First-principles data

Formula  Space group  Case  Functional  Remark  Result
the reaction Rh(acac)(cod)* → Rh(cyclo[CH2CH2CHCHCH2CHCHCH])(acac)* + H* on Rh(211) precovered with 5.6 Al per nm²  -  1.78 nm² cell, acac: acetylacetonate, cod: 1,5-cyclooctadiene  rev-vdW-DF2  this method missed its lab check on clean surfaces' barriers; the clean surface was searched harder than the layer; it binds differently on the clean surface  ETS(covered) − ETS(clean), both relative to the gas phase 1.14 eV
tetragonal (P42/nmc) ZrO2 co-doped with 3.12 at.% La and 3.12 at.% V (cation basis)  -  cell and ions relaxed to zero stress, single Zr30LaVO64 SQS cell  r2SCAN+rVV10  -  density ρ 6.039 g/cm³; effective frequency of the polar phonons 226 cm-1
B4 zinc oxide  -  silver incorporated on the zinc sublattice paired with an oxygen monovacancy, μ_tot(q = +1) = 0 μB, μ_tot(q = 0) = 1 μB  r2SCAN  one charge is never the lowest (negative U)  configuration-coordinate difference ΔQ between the q = +1 and q = 0 equilibrium geometries 5.35 amu^½ Å; largest shift in atomic position between the relaxed +1 and 0 charge states 0.36 Å
zincblende Al0.75Sc0.25N containing substitutional Hf (4.17 at.%, cation basis) and C (4.17 at.%, anion basis)  -  cell and ions relaxed to zero stress, single Al34Sc12Hf2C2N46 SQS cell  PBEsol  not checked against measurements  a 4.525 Å
the first intermediate in the aqueous oxidation of the Si-Ge bond of SiH(OH)2-GeH3 (a cluster model of SiGe) by H2SO5  -  3 further explicit waters, etchant at 1 mol/L, its parts already together, multistep oxidation; at this point: adduct  ωB97M-V/SMD//B3LYP-D4  -  Wiberg index of the scissile Si–Ge bond to the leaving group 0.90; intrinsic atomic orbital partial charge on the central silicon atom 1.21 e; IAO partial charge of the leaving germanium atom 0.18 e
boron nitride  F-43m, cubic  nickel incorporated on the boron sublattice, charge 0, spin 3/2, about Td symmetry, nucleus: N with 3 B at 1.53 Å and 1 Ni at 1.79 Å, 1.79 Å from the atom with the most spin, mean of 4 alike  HSE06  -  ¹⁴N HFC principal value Aii (lowest in magnitude) 2.09 MHz; nitrogen-14 hyperfine interaction tensor eigenvalue with the middle absolute value 2.09 MHz; ¹⁴N hyperfine A-tensor eigenvalue with the largest absolute value 13.7 MHz; core contribution to A_iso(¹⁴N) -4.20 MHz
individual V atom on the (100) surface of Pt  -  -  r2SCAN+rVV10  this method missed its lab check on barriers; functionals disagree on its spin  Ed (hopping, easiest direction) 1.374 eV; E_exch, barrier for swapping with a top-layer atom 0.359 eV
vanadium aluminum carbide  P63/mmc, hexagonal  MAX phase, uniaxial tension along [2-1-10], all other stress components relaxed  PBEsol  not checked against measurements; in r2SCAN an instability sets in before the peak  engineering strain at the peak of the tensile stress–strain curve 22.5 %
hydroxylated α-cristobalite SiO2(101) (single silanols, 4.9 OH/nm²)  -  band of the antisymmetric deformation of CH3 bonded to Al (4 modes per cell) at the reacting site after the step O-SiMe3* + AlMe3 → O-AlMe2* + SiMe4 (earlier: SiMe3(NMe2) binds at O-H and loses NMe2 as HNMe2), A_cell = 1.6 nm²  rev-vdW-DF2  not checked against measurements; the product may have lower forms  surface-normal component of the infrared intensity per cell 2.3 km/mol
diamond-cubic germanium  -  arsenic-vacancy complex, μ_tot(q = -2) = 1 μB, μ_tot(q = -3) = 0 μB  HSE06  less sure for a partly filled level  (2-/3-) triple acceptor level above the valence band 0.59 eV; (2-/3-) triple acceptor level below the conduction band 0.20 eV
GaN (space group P63mc) doped with 1.2×10²¹ cm⁻³ Hf (2.78% of the Ga sublattice)  -  periodic neutral impurities, r2SCAN lattice of the undoped host, spin-orbit coupling neglected  r2SCAN  the same calculation in HSE06 missed its lab check  Burstein–Moss shift of the undoped host at the same electron concentration in the rigid-band approximation 1.526 eV; rigid-band electron optical effective mass of the undoped host at equal carrier density 0.463 m0; unscreened plasmon energy of the undoped host at matched electron density in the rigid-band approximation (RBA) 1.91 eV
silicon-rich hydrogenated amorphous silicon nitride (SiN:H) with 13% H (modelled as Si52N56H16)  -  reaction Si-Si + HCl → Si-Cl + H-Si of one molecule with one Si-Si bond, at one 2.43 Å bond picked for a low transition state, with the attacked Si bonded to 1 H, 2 N and 1 Si, and the leaving Si to 3 N and 1 Si at angles of 91°, 98° and 145° to the bond  transition-state theory on r2SCAN+rVV10  not checked against measurements; the glass is a bond-switching model; may be several orders of magnitude too high; no tunnelling or back reaction  log10 of the rate constant in s⁻¹ from the pre-reaction complex at 25 °C -7.3; decadic logarithm of the rate in s⁻¹, normalised per bond, with the dissolved molecules in equilibrium with 1 bar of gas at 25 °C -7.7
(001)-oriented polar orthorhombic HfO2 (space group Pca2_1) between short-circuited nitrogen-terminated HfN(111) electrodes  -  abrupt monodomain MFM stack, ferroelectric of 8 cation layers, rs-HfN strained to its lattice, P with respect to cubic fluorite  HSE06 band edges on the r2SCAN+rVV10 line-up  this method missed its lab check; the electrode is strained by up to 5.8%; an electrode reconstructed  Schottky barrier for electrons ΦBn (P away from the contact) 2.74 eV; electron barrier Φe at the interface with positive bound polarization charge 3.02 eV; hole barrier Φh at the interface with negative bound polarization charge 3.47 eV; hole barrier height for polarization directed toward the interface 3.19 eV
amorphous multicomponent oxide with In, Ga and Zn cations in a mole ratio of 4:1:1  -  O atom (bonded to 3 In and 1 Zn; 2.67 Å from the defect) at interstitial H (charge +1; as a hydroxyl; nearest metals Zn at 2.4 Å, Ga at 2.5 Å, In at 2.6 Å, In at 2.8 Å and In at 2.9 Å)  r2SCAN  such values missed their lab check; a learned potential made the glass  ¹⁷O quadrupole coupling C_Q (eQV_zz/h) -1.66 MHz; quadrupolar asymmetry parameter ηQ 0.78
the third transition state in the aqueous cleavage of the Si-N bond of Si(NHSiH3)2(NH2)-NH2 (a cluster model of silicon nitride) by water (helped by NH3)  -  3 further explicit waters, etchant at 1 mol/L, associative path; at this point: Si-N breaks  B3LYP-D4/C-PCM  -  Si–N_LG distance (LG: leaving group) 2.509 Å; imaginary-mode frequency νi (magnitude) 112 cm-1
nickel monosilicide  Pnma, orthorhombic  randomly distributed substitutional Mg on Si sites, 12% of Si sites, equivalent to 6.2 per 100 total lattice sites  PBEsol  a cell changed shape, which a film might not allow  root mean square deviation (RMSD) of atomic positions from the lattice sites 0.17 Å; max. principal strain vs. ideal crystal of equal volume, any cell, ±2 % points 4.0 %
gas-phase oxidative addition NbCp(CO)3 + CH3OH → NbH(CH3O)Cp(CO)3  -  -  r2SCAN-D4//ωB97X-D3(BJ)  the same calculation in ωB97M-V missed its lab check on transition metals' reaction enthalpies  ΔHr(T = 298 K) -70.9 kJ mol⁻¹
interstitial H in amorphous Ga-Zn oxide (Ga:Zn = 5:1)  -  charge +1, as a hydroxyl whose O is bonded to Ga at 1.88 Å, Ga at 1.91 Å, with the next O 1.57 Å from H  r2SCAN  a learned potential made the glass; this method's wavenumbers just missed their lab check  ω(O-H), harmonic stretch 3030 cm-1; O–H bond length 0.997 Å; Bader charge of H 0.65 e
O₂Ge≡Ge• centre near the GeO2/Ge(001) interface, model 2  -  1.1 Å into the amorphous GeO2 from interface 1, total charge 0, reaction: Ge-H → bare Ge + H on a nearby anion  HSE06 + transition-state theory with a kT/h prefactor  one path at one site in one model; an end point may not be fully relaxed; not checked against measurements  log10 kf (kf in s⁻¹, ZPE-corrected) at 125 °C -0.2; log10 kf (kf in s⁻¹, ZPE-corrected) at 400 °C 5.4
otherwise clean InN(10-10) surface  -  reaction C2H5* + H* → C2H6(g) (recombinative desorption) at two bonded surface atoms (In-C2H5 and N-H), lateral cell area of 1.61 nm²  r2SCAN+rVV10  not checked against measurements  ΔE to the non-interacting products (reaction energy) 1.69 eV; reaction energy ΔE before by-product desorption, products adsorbed 1.29 eV; ΔE_des of the gaseous product 0.40 eV
niobium  Im-3m, cubic  Pd_i diffusion  r2SCAN  not checked against measurements; activation energies built on it missed their lab check  activation energy for migration in three dimensions 0.21 eV
4H-SiC  P63mc  S on C's site, 4H polytype, charge 0, Cs symmetry  HSE06 at r2SCAN's lattice  -  average S–Si bond length over 3 bonds to the defect S 2.168 Å
elementary step Mo(CH2CHCH2)4* → Mo(CH2CHCH2)3(CH2CHCH)* + H* on CH2CHCH2-covered Mo(110) with 2.9 preadsorbed CH2CHCH2 per nm²  -  lateral cell area: 1.75 nm²  harmonic transition-state theory on optB88-vdW//rev-vdW-DF2  the same calculation in rev-vdW-DF2 missed its lab check on clean surfaces' barriers; the layer rearranges into a higher form than its reference, and a lower one may exist; the search may have missed a lower arrangement of the layer; a lower path may have been missed; any barrier to entering the layer is left out; may be too fast, as any rise to the separated fragments isn't counted  log10 of the probability of reaction per impinging gas molecule at 300 °C, provided the layer does not block it 0.0
bare θ-TaN(0001), ending in Ta  -  ordered monolayer of the thiol C10H5F17S (R-SH → RS* + ½ H2, R = 1H,1H,2H,2H-perfluorodecyl)  rev-vdW-DF2  not checked against measurements; the uncoated surface has a lower, rebuilt form; a small difference, which magnifies errors  grafting energy per additional molecule between grafting densities of 2.69 and 3.36 nm⁻² (negative = favourable) -3.5 eV; grafting energy per additional molecule between grafting densities of 3.36 and 3.84 nm⁻² (negative = favourable) -3.8 eV
bare AlN(10-10)  -  As atom (in AsH2; bonded to 2 H, and to 2 Al of the surface) of reacted AsH3 (split into AsH2 (on Al) and H (on N)), coverage 1.08 per nm²  HSE06 ΔSCF on r2SCAN+rVV10 geometries  not checked against measurements; other products may be lower  As 3d5/2 binding energy shift relative to As bonded to 3 H in gas-phase AsH3 -2.35 eV
GaSb  F-43m  under a constant hydrostatic pressure of 4 GPa, in tension along [111], other stresses relaxed, stress and strain counted from the hydrostatic state  r2SCAN  not checked against measurements  theoretical tensile strength, taken at the first true-stress peak 14.6 GPa; engineering strain at the peak of the tensile stress–strain curve 20 %
aqueous reaction in which H2O2 combined with HCl oxidizes the silicon–silicon bond of SiH(SiH3)2-SiH3 (a molecular model of silicon)  -  +3 explicit H2O, [preassociated etchant] = 1 M, one-step oxidation  ωB97M-V/C-PCM//B3LYP-D4  this method missed its lab check  Gibbs energy of the transition state relative to the separated reactants (2 Si-O bonds form, Si-Si breaks, O-O breaks and 2 H transfers, 25 °C) 154.1 kJ mol⁻¹
diamond (carbon)  -  magnesium-vacancy complex, charge +1, spin 3/2, about C2h symmetry, nucleus: C with 3 C at 1.48 to 1.52 Å and 1 Mg at 2.10 Å, 2.79 Å from the atom with the most spin, mean of 4 alike  DD-PBE0 on HSE06 geometries  a state with opposed spins is lower; the ground state is unsure  isotropic ¹³C hyperfine coupling constant 29.1 MHz; b(¹³C) (where A∥ = a + 2b) 11.0 MHz; net spin within the atom's Voronoi cell 0.287 electrons
amorphous MgAl2O4  -  reaction Al-O + HF → Al-F + H-O of one molecule with one Al-O bond, at one 1.76 Å bond picked for a low transition state, with the attacked Al bonded to 4 O, and the leaving O to 2 Al and 1 Mg at angles of 109° and 151° to the bond  r2SCAN on r2SCAN+rVV10 geometries  not checked against measurements; a learned potential made the glass; other bonds change too; the search is unsure in glasses with a metal  initial-state energy (molecule next to the bond) referenced to the free gas and the bare glass -0.43 eV
near-interface V_O in a ZrO2/SiO2/Si(001) heterostructure  -  amorphous SiO2 at its second interface with ZrO2 (interface 3), 1.7 Å into the SiO2, Si coordination 2  r2SCAN  one site in one model; one charge is only metastable; includes a wider rearrangement of the stack; not converged with the cell's size; the same calculation in HSE06 missed its lab check  +2/0 trap level above the silicon valence band edge -0.21 eV
TiSi  Pnma  Ru migration by the vacancy mechanism, on Ti's site, paired with a vacancy of Ti, axes b < c < a  optB86b-vdW on r2SCAN geometries  not checked against measurements; activation energies built on it missed their lab check  Em along [010] 3.20 eV; upper bound on the migration barrier for three-dimensional diffusion 3.66 eV; highest saddle-point energy for solute jumps, relative to the most stable solute–vacancy pair 2.64 eV
Cl* on Ru(10-10)  -  1.4 Cl/nm², most stable site  rev-vdW-DF2  -  Cl height above the topmost atoms of the clean surface 2.03 Å; distance from the chlorine atom to its nearest ruthenium neighbor 2.38 Å; Bader charge on Cl -0.42 e